First-principles data

At the DFT (r2SCAN) level, InCl (001) in Cmcm, #63 (film thickness 11.3 Å) shows an ionisation energy of 5.21 eV.

At the RPBE level, a sheet of Sn2Ge2Te3Se (remark: doubtful) shows an ionisation energy of 3.99 eV.